crystal  space group  functional  computed band gap [eV]  expt.
Rb2SrZn2Se4  #12  hybrid DFT (HSE06)  2.64  -
BaCoPuO5  C2/c  r2SCAN+U  0.70  -
HIO3  P212121  hybrid DFT (HSE06)  4.46  -
BaCo2Sn2  #15  DFT (r2SCAN)  0.00  -
CsY2InS4  #187  hybrid DFT (HSE06)  2.22  -
CaEuZn2Ge2  #164  hybrid DFT (HSE06)  0.00  -
Bi2AlSe2BrCl4  #2  r2SCAN+rVV10  1.47  -
C8H6Cl2O2  #2  hybrid DFT (HSE06)  4.37  -
cuprous hexafluoroantimonate  #148  hybrid DFT (HSE06)  0.74  -
Ca11GaSb9  Iba2  r2SCAN+rVV10  1.14  -
Ba2PaNpO6  #225  hybrid DFT (HSE06)  0.75  -
germanium(IV) oxide  #33  hybrid DFT (HSE06)  5.66  GeO2 (amorphous): optical gap 5.63 eV
EuBi3O4Br4  #99  hybrid DFT (HSE06)  1.33  -
Rb2CeAs2O6  #164  hybrid DFT (HSE06)  2.86  -
LiPu2F8  C2/m  hybrid DFT (HSE06)  0.00  -
Ca2TeSe  #123  hybrid DFT (HSE06)  2.53  -